Simulation summary

crystal; case; method; remark; arithmetic mean of the Voigt and Reuss bulk moduli [GPa]; modulus of rigidity (Hill average) [GPa]
m-HfO2 (space group P21/c) with substitutional Nb at 6.25% of cation sites and N at 3.12% of anion sites; fully relaxed, single Hf30Nb2O62N2 SQS; r2SCAN+rVV10; not checked against measurements; 201; 104
vacancy-compensated Ba-doped Pca2₁ ZrO2, Ba on 6.25% of cation sites and vacancies on 3.12% of O sites; fully relaxed, single Zr30Ba2O62 SQS; HSE; not checked against measurements; 170; 88